First-principles data

| Compound | Symmetry | System | Theory | Remark | Result |
|---|---|---|---|---|---|
| beta-Si3N4 | P63/m | complex formed by a titanium-for-silicon substitution and antisite silicon on the nitrogen sublattice, charge +2, Cs symmetry, atom: the defect's Si, with 4 N as neighbours | r²SCAN | the ground state's spin is unsure | Einstein frequency along the stiffest axis (all other atoms fixed) 711 1/cm; middle principal Einstein frequency of the atom with the rest of the lattice held fixed 584 1/cm; lowest vibrational wavenumber from the single-atom partial Hessian (all other atoms frozen) 369 1/cm |
| 4H-SiC | - | complex formed by a magnesium-for-silicon substitution and a chlorine-for-carbon substitution, 4H polytype, charge 0, C1 symmetry, atom: the defect's Mg, with 3 C and 1 Cl as neighbours | r²SCAN | - | Einstein frequency along the stiffest axis (all other atoms fixed) 454 1/cm; middle principal Einstein frequency of the atom with the rest of the lattice held fixed 444 1/cm; lowest vibrational wavenumber from the single-atom partial Hessian (all other atoms frozen) 351 1/cm |
| wurtzite AlN | P63mc | complex formed by a zinc-for-aluminum substitution and a silicon-for-aluminum substitution, charge 0, C1 symmetry, atom: the defect's Si, with 4 N as neighbours | PBEsol at r2SCAN's lattice | - | Einstein frequency along the stiffest axis (all other atoms fixed) 577 1/cm |
| C-type Sc2O3 | - | complex formed by a zirconium-for-scandium substitution and a nitrogen-for-oxygen substitution, charge 0, C1 symmetry, atom: the defect's N, with 1 Zr and 3 Sc as neighbours | r²SCAN | - | Einstein frequency along the stiffest axis (all other atoms fixed) 678 1/cm; middle principal Einstein frequency of the atom with the rest of the lattice held fixed 545 1/cm; lowest vibrational wavenumber from the single-atom partial Hessian (all other atoms frozen) 490 1/cm |